## C2CdHgO6 (space group R-3), under biaxial strain of +4.5% in the (0001) plane, other dimensions fixed
PBE results
mean electron mass: 0.53 m_e

## GeO8SiSn4 (space group P3m1)
mBJ results
mean electron mass: 0.60 m_e

## AgCuCl2 (space group R3m)
MS2 results
mean electron mass: 0.23 m_e

## tritin tetranitride (Sn3N4) (space group P31c)
PBE+D3 results
mean electron mass: 0.10 m_e

## Al2GaN4Y (space group Pm), at the lattice parameters of InGaAl2N4
r2SCAN results
mean electron mass: 0.30 m_e

## Mg8S7Se (space group P3m1), ε_[0001] = -0.5%, uniaxial
PBE results
mean electron mass: 0.25 m_e

## Cd5HgS6 (space group P3m1), under +2.25% shear between [0001] and [11-20]
LDA results
mean electron mass: 0.07 m_e

## GeO8Si3 (space group Cmmm), under biaxial strain of +1.6% in the (001) plane
PBE results
mean electron mass: 0.40 m_e

## LaLiTi2O6 (space group P4/mmm)
r2SCAN+D3(BJ) results
remark: doubtful
mean electron mass: 0.65 m_e

## lead monoselenide (PbSe), sheet
LDA results
mean electron mass: 0.10 m_e

## AlGa3SbP3 (space group R3m), on the lattice of AlGa3AsP3
r2SCAN results
mean electron mass: 0.23 m_e

## As3Ga4P (space group Cm), under biaxial strain of -2% in the (001) plane
PBEsol results
mean electron mass: 0.14 m_e
experimental value: GaP0.25As0.75 (alloy, F-43m): electron mass = 0.15 m_e (5.7e+18 carriers per cm³, 300 K, n-type, reflectivity and Faraday rotation)

## O6Pb2SnZr (space group R3m)
revTPSS results
mean electron mass: 0.33 m_e

## high tridymite (silicon(IV) oxide), under biaxial strain of -0.8% in the (10-10) plane
PBE results
mean electron mass: 0.58 m_e
experimental value: SiO2 (amorphous): electron mass = 0.5 m_e (film, tunnelling effective mass, thermally grown thin oxide, Fowler-Nordheim tunnelling)

## AlB3N4 (space group Amm2), under an applied pressure of 2 GPa
r2SCAN+rVV10 results
mean electron mass: 0.80 m_e

## Bi2FeLaO6 (space group R3), under an applied pressure of 20 GPa
PBEsol results
remark: doubtful
mean electron mass: 4.90 m_e